hexagonal perovskite Ba$_5$Ta$_4$O$_{15}$, substitutional Ge impurity at the O site (site 3 of 3), on 1 of 15 sublattice sites / TASK (remark: doubtful: the moment doesn't fit the electron count, so bands are partly filled on this k-mesh) / calculated widest gap near the Fermi level: 0.854 eV / calculated gap between filled and empty levels: 0.000 eV [lab value: undoped Ba5Ta4O15 (hexagonal layered perovskite, P-3m1): optical gap 3.97 eV (powder, 298 K, UV-vis diffuse reflectance)]
Sc$_3$Pd$_2$Ge$_4$ (C2/m), substitutional Al impurity at the Ge site (9-fold site), on 1 of 12 sublattice sites / LDA (remark: doubtful: it includes the strain energy of another functional's geometry) / substitution energy: 0.36 eV
Mg$_3$Zn$_8$Sn (P3m1) / r²SCAN / lattice constant a: 5.169 Å / lattice constant c: 8.651 Å
D019 Fe$_3$Ga(10-10) surface (P6$_3$/mmc), thickness t = 4.4 Å / PBEsol / mean distance to the nearest neighbour: 2.369 Å / distance between the film's outermost nuclei: 3.054 Å / shortest distance between two atoms: 2.323 Å
Pt3PdNi4 (P4mm) / optB88-vdW (remark: doubtful: it includes the strain energy of another functional's geometry) / energy of formation: -0.03 eV per atom
titanium(IV) sulfide (I4$_1$/amd), substitutional Sr impurity at the Ti site, on 1 of 8 sublattice sites / WC / calculated gap between filled and empty levels: 0.000 eV
CaSc$_2$In$_3$(110) surface (P4/mmm), thickness t = 10.1 Å / r²SCAN / surface energy: 0.82 J/m²
tin(IV) sulfide (I4$_1$/amd) / WC / calculated widest gap near the Fermi level: 1.064 eV / calculated gap between filled and empty levels: 1.064 eV [lab value: SnS2 (hexagonal, P-3m1): band gap 2.22 eV (300 K)]
MgAu$_5$Bi (P4/mmm), neutral interstitial Au, calculated in a cell of 28 atoms / HSE06 / density of states within about 0.4 eV of the Fermi level: 0.284 states/eV per atom
Co$_3$Ni$_3$Cu$_{10}$ (Cmmm) / EAM (force field) / volume: 11.5 Å³ per atom
Rb$_2$PdH$_4$(100) surface (P4$_2$/mnm), thickness t = 8.7 Å / r²SCAN+D3(BJ) / ionization potential: 4.54 eV
Mo$_3$SnS$_7$Te (P3m1), substitutional vanadium impurity at the Mo site (site 1 of 3), on 1 of 9 sublattice sites / N12 (remark: doubtful: it includes the strain energy of another functional's geometry) / substitution energy: 0.17 eV
Cs2RuF2I4 (I4/mmm) / HSE06 / largest spin moment on one atom: 1.743 μB
Sr3CaRh2Ag2N2 (Fmmm) / HSE06 / energy of formation: -0.47 eV per atom
TaMoN (P4/nmm), substitutional Ag impurity at the Mo site, dopant: Ag, 25% / LDA / density of states within about 0.4 eV of the Fermi level: 0.438 states/eV per atom
LiLuPdGe (F-43m), substitutional Zr impurity at the Lu site, on 1 of 8 sublattice sites / r²SCAN+rVV10 (remark: doubtful) / substitution energy: 0.90 eV
Li2NiO2, (0001) film, about 10 Å thick, with Ag for the outermost Li / r²SCAN / work function: 4.65 eV
CaLa$_2$YIn$_8$ (R3m) / mBEEF (remark: doubtful: it includes the strain energy of another functional's geometry) / energy of mixing from CaY3In8 and CaLa3In8 in the R3m structure: 7.972 meV/atom
Li2H2Zn2C2SeO7 (Pm), middle pair / PBEsol / interaction energy of the pair (negative for attraction): 0.121 eV
BaAg2SiSe2Te2 (C2), (100) surface, 3.7 Å film / r²SCAN+rVV10+SOC (remark: doubtful: it includes the strain energy of another functional's geometry) / surface energy: 0.36 J/m²
Ti5Te4 (I4/m), Zn substituting for Ti (12-fold site), 1 in 15 / GAM / density of states within about 0.4 eV of the Fermi level: 0.768 states/eV per atom
HfPtAl (P-62c), Zr substituting for Hf, 1 in 12 / r²SCAN / lattice constant a: 7.099 Å / lattice constant c: 7.174 Å / mean distance from the doped site to its 11 nearest neighbours: 2.965 Å / change in volume per atom: 0.182 %
Y2NiIn (P4/mmm), (110) surface, 9.6 Å film / r²SCAN / surface energy: 0.97 J/m²
SrYPb$_6$ (Fm-3m), neutral Sr on the Y site, calculated in a cell of 32 atoms / r²SCAN / mean outward shift of the defect site's first shell of neighbours: 0.078 Å / largest shift of a host atom: 0.078 Å